DFT results

Crystal	Space group	Functional	Remark	Computed band gap E_g [eV]	experiment
Ba3Ho2WO9	P-3m1	HSE06	4f levels left out	3.87	-
LiNbRuSn	F-43m	r²SCAN	-	0.63	-
Na2Zn3(SeO3)4	C2/c	HSE06	-	5.12	-
KBaNbS4	Pnma	HSE06	-	2.97	-
K2TbDyTe4	P2/m	HSE06	4f levels left out	1.90	-
K3Tl3NiF8	R-3m	HSE06	-	4.38	-
FrYbCoSe3	Cmcm	r²SCAN+rVV10	-	0.00	-
Co2NiPd6	C2/m	HSE06	-	0.00	-
ordered CsSb0.5As0.5	Imm2	HSE06	-	0.51	-
CuZn3Se4	P-43m	r²SCAN	-	0.00	-
ordered Mg0.5Cd0.5Te0.5Se0.5	I2_12_12_1	HSE06	-	2.18	-
C14H8N2O4	Pc	r²SCAN+rVV10	-	2.18	-
LaCmV2O8	I-4m2	HSE06	-	4.23	-
KFe(CO)3(CN)3	R-3	HSE06	-	5.91	-
NaGd2OsO6	P2_1/c	r²SCAN	-	1.41	-
CsPbInCl6	P312	HSE06	-	4.53	-
Ru2I3Br3	Pm	r²SCAN+rVV10	-	0.00	-
SrIn7Sn4	P-1	r²SCAN	-	0.00	-
10H-ZnS	P63mc	HSE06	-	3.39	ZnS (zincblende, F-43m): band gap = 3.66 eV (300 K, direct)
ordered Rb0.5K0.5PbBi	Imm2	HSE06	-	0.00	-
CoIn2Se4	I-4	r²SCAN+rVV10	-	1.45	-
NaCeTeS	R3m	HSE06	-	2.25	-
NiPt2	C2/m	HSE06	-	0.00	-
Eu3MnO6	R-3	HSE06	-	0.00	-
C13H22N2O	P-1	HSE06	-	6.06	-
SrCaCu2As2	P-3m1	HSE06	-	0.50	-
AuSe2Br6	P-1	HSE06	-	0.83	-
CaNpO2Br	P2_1/m	HSE06	-	1.68	-
LiAg2IrCl8	P2/m	HSE06	-	0.00	-
Mg3Rh4Sb	R-3m	r²SCAN	-	0.00	-
Mg30MnNbO32	P4/mmm	HSE06	-	2.11	-
6H-CdI2	P3m1	HSE06	-	3.21	CdI2 (hexagonal): band gap = 3.47 eV